{"formula": "K₄Si(P₂S₆)₂", "sg": "C2/c, No. 15", "xc": "r2SCAN+rVV10", "Bader volume averaged over K sites [Å³]": 21.9, "Bader volume averaged over Si sites [Å³]": 5.8, "Bader volume averaged over P sites [Å³]": 10.9, "Bader volume averaged over S sites [Å³]": 32.7}
{"formula": "Zr₃Fe₈Ga", "sg": "R3m, No. 160", "xc": "r2SCAN meta-GGA", "ρλ along the worst axis [×10⁻¹⁶ Ω m²]": 24.2, "transport spin polarization [%]": 42}
{"formula": "HfTi2AuC", "sg": "P4/mmm", "xc": "r2SCAN meta-GGA", "nearest-neighbour Ti–C distance [Å]": 2.09, "nearest-neighbour Hf–C distance [Å]": 2.21, "nearest-neighbour Hf–Au distance [Å]": 2.96}
{"formula": "Na₄ZnCr₃O₈", "sg": "R-3m, No. 166", "xc": "r2SCAN+U", "Zn-site Vzz [×10²¹ V/m²]": 2.66, "asymmetry parameter η of the Zn EFG tensor": 0.00, "modulus of the zinc nuclear quadrupole coupling e²Qq/h [MHz]": 7.83, "highest Zn NQR frequency [MHz]": 2.35, "Cr-site Vzz [×10²¹ V/m²]": 1.81, "asymmetry parameter η of the Cr EFG tensor": 0.94}